We ran HSE06 on orthorhombic TaAg2KS4 (No. 40) and found that its calculated energy gap is 3.08 eV.

We ran r2SCAN on orthorhombic Ba2TeSe5 (No. 59) and found that its ρ is 5.56 g/cm³, its formation energy with respect to competing phases is 22 meV per atom and its cohesive energy per atom is 3.60 eV/atom.

When orthorhombic Fe2Zr2GeSi (No. 26) is calculated with r2SCAN, the volume per atom is 15.8 Å^3/atom.

When tetragonal Be2BPN4(111) surface (No. 121) is calculated with r2SCAN (remark: may be polar), the surface formation energy is 2.96 J/m2.

We ran r2SCAN on triclinic Zr7GdO15F (No. 1) and found that its E_form is -3.75 eV/atom.

When orthorhombic Al2SrS4 (No. 66) is calculated with r2SCAN, the volume per atom is 23.6 Å^3/atom.

We ran r2SCAN on triclinic TiGaScZnO6 (No. 2) and found that its volume per atom is 11.4 Å^3/atom.

We ran HSE06 on cubic IrSbTe (No. 198) and found that its calculated energy gap is 1.22 eV.

When triclinic CsAsSeS5 (No. 1) is calculated with r²SCAN+rVV10, the K0 is 12 GPa.

When the (010) surface of CdNiSi2O6 (C2/c) is calculated with r²SCAN+U, the ionization potential is 6.99 eV.

When trigonal CaCsSiTe3 (No. 162) is calculated with r²SCAN+rVV10, the K0 is 24 GPa.

When tetragonal Sc3AsTe (No. 129) is calculated with r2SCAN, the volume per atom is 22.1 Å^3/atom.

We ran r2SCAN on tetragonal Cu2KO2 (No. 141) and found that its K0 is 40 GPa.

We ran r2SCAN on hexagonal W4TaC5 (No. 194) and found that its E_form is -0.18 eV/atom.

We ran r²SCAN+rVV10 on tetragonal Zr2Si(312) surface (No. 140) and found that its surface formation energy is 2.35 J/m2.

We ran r2SCAN on orthorhombic Mn2BaAsN (No. 63) and found that its calculated smallest valence-to-conduction band separation at the same k-point is 0.98 eV.

When monoclinic SnGaMgCu3O6 (No. 5) is calculated with HSE06, the calculated smallest valence-to-conduction band separation at the same k-point is 2.32 eV and the calculated band-gap energy (incl. SOC) is 2.31 eV.

We ran r2SCAN on an isolated Cu solute atom in trigonal Ti4ScN4 (No. 164) and found that its solution enthalpy ΔH_sol of copper is 2.09 eV, its copper solution energy E_sol at saturation is 2.16 eV, its relaxation volume of the Cu solute is 10.4 Å³ and its ΔH_sol(saturation) − ΔH_sol(elemental reference) is 0.07 eV.

When orthorhombic Sc30FeGdTe16S32 (No. 25) is calculated with r²SCAN+rVV10, the ρ is 3.86 g/cm³, the formation energy with respect to competing phases is 46 meV per atom and the cohesive energy per atom is 5.30 eV/atom.

When orthorhombic Sn2GaLiO6 (No. 34) is calculated with r²SCAN+rVV10, averaged at 300 K, the direction-averaged hole mass is 2.94 mₑ.

We ran r²SCAN+rVV10 on CsTh2AsP2 (P-3m1) and found that its calculated smallest valence-to-conduction band separation at the same k-point is 1.21 eV.

When tetragonal TiAs2O5 (No. 113) is calculated with HSE06, the volume per atom is 24.7 Å^3/atom.

We ran derived from HSE06, and from the study of a defect (r²SCAN, against HSE06's band edges) on the hydrogen interstitial in rhombohedral GaNaSiO4 (No. 146) and found that its defect formation energy of hydrogen in the +1 charge state at the hydrogen donor transition level is 2.11 eV.

We ran r²SCAN+rVV10 on orthorhombic Al3SbP2 (No. 36) and found that its E_form is -0.53 eV/atom.

We ran r2SCAN on triclinic In14Ge6SeS28(1-11) surface (No. 2) and found that its surface formation energy is 0.24 J/m2.

When orthorhombic K2GeAs2(010) surface (No. 72) is calculated with band alignment in G0W0 (on r²SCAN's bands), the ionization energy (G0W0) is 3.84 eV and the G0W0 electron affinity of the most stable surface is 1.93 eV.

We ran r2SCAN on rhombohedral CaCN2 (No. 166) and found that its ρ is 2.30 g/cm³, its formation energy with respect to competing phases is -453 meV per atom and its cohesive energy per atom is 5.84 eV/atom. Experimentally, it has a density of 2.29 g/cm³ (given as specific gravity).

We ran HSE06 on tetragonal VBi2O5 (No. 107) and found that its calculated energy gap is 2.52 eV.

We ran r2SCAN on trigonal Cu2IrLa4Si3HCl (No. 156) (remark: the magnetic order is undecided) and found that its max. atomic moment is 0.14 μB, its μ0M is 0.03 T and its absolute DOS spin polarization at EF is 16 %.

We ran r2SCAN on trigonal Al3Ni2Mn (No. 164) and found that its magnetic moment per atom is 0.00 μB per atom.

When 9R-SiC is calculated with HSE06, the calculated smallest valence-to-conduction band separation at the same k-point is 4.45 eV, the ρ is 3.24 g/cm³ and the formation energy with respect to competing phases is -236 meV per atom. Experiment gives SiC (3C, F-43m) a smallest direct gap of 6.0 eV (298 K). Experiment gives SiC (P63mc) a density of 3.217 g/cm³ (green abrasive grain, 99.5% SiC).

We ran r2SCAN on rhombohedral Th2Sc2CN3 (No. 166) and found that its ρ is 8.43 g/cm³, its formation energy with respect to competing phases is 178 meV per atom, its cohesive energy per atom is 6.70 eV/atom and its total DOS at the Fermi energy is 0.23 per eV per atom.